Calculated properties

1. Sr₂SiS₄ in No. 11: r²SCAN shifted to the HSE06 gap direct absorption onset at α = 1 μm⁻¹ 4.49 eV, calculated absorption threshold measured from the band-gap energy 0.53 eV, direct absorption onset at α = 10 μm⁻¹ 4.96 eV, absorption coefficient at 589 nm from direct transitions 0.00 per μm, ideal PCE at 0.5 μm absorber thickness (direct transitions only) 0.0 %